First-principles data

Compound, Symmetry, Theory, G_H [GPa], E_VRH [GPa], C11 [GPa], C12 [GPa], C44 [GPa], Hill-averaged Poisson ratio
cubic TiRhCu4, F-43m, SevenNet-l3i5 (machine-learned potential), 61.77, 167.5, 278.1, 151.0, 60.63, 0.356